DFT results

PBE0-D3(BJ)//ωB97X-D3(BJ) gives the gas-phase dissociative ionization e⁻ + Ni(CO)3(SMe2) → Ni(CO)3 + Me2S⁺ + 2 e⁻ (remark: not checked against measurements) a thermochemical onset at 0 K of 9.28 eV. ωB97M-V//ωB97X-D3(BJ) gives the gas-phase dissociative ionization e⁻ + SiCl3(dmae) → SiCl2(dmae)⁺ + Cl + 2 e⁻ (dmae: 2-dimethylaminoethoxo) (remark: not checked against measurements) a thermochemical onset at 0 K of 9.31 eV. PBE0-D3(BJ)//ωB97X-D3(BJ) gives the gas-phase dissociative ionization e⁻ + SnCl3(NH2) → SnCl2(NH2)⁺ + Cl + 2 e⁻ (remark: not checked against measurements) a thermochemical onset at 0 K of 11.56 eV. ωB97M-V//ωB97X-D3(BJ) predicts that the gas-phase dissociative electron attachment e⁻ + MoO2Cl(OEt) → MoO2Cl + OEt⁻ (remark: not checked against measurements) has a thermochemical onset at 0 K of 2.51 eV. CCSD(T)//ωB97X-D3(BJ) predicts that the gas-phase dissociative electron attachment e⁻ + SiCpMe → SiCp⁻ (rearranged) + CH3 (remark: not checked against measurements; a ground state's spin is unsure) has a thermochemical onset at 0 K of 2.19 eV. r²SCAN-D4//ωB97X-D3(BJ) gives the gas-phase dissociative electron attachment e⁻ + WO2(OMe) → WO2 + OCH3⁻ (remark: not checked against measurements) a thermochemical onset at 0 K of 3.44 eV. CCSD(T)//ωB97X-D3(BJ) gives the ionizing collision of an electron with a free RuO3 molecule producing RuO2 + O⁺ + 2e (remark: not checked against measurements; some of this molecule's thresholds have a large triples correction) a thermochemical onset at 0 K of 18.08 eV. B2GP-PLYP-D3(BJ)//ωB97X-D3(BJ) predicts that the gas-phase dissociative electron attachment e⁻ + Co(CO)2(NO)(OH2) → Co(CO)2(NO)⁻ + H2O (remark: not checked against measurements) has a thermochemical onset at 0 K of -1.11 eV.